Calculations on gadolinium dioxymonocyanamide [P-3m1] with r2SCAN+rVV10 yield a maximum local magnetic moment of 6.84 μB, a μ0M of 0.00 T and an energy advantage of parallel spin alignment over the best alternative arrangement of -4 meV per magnetic atom.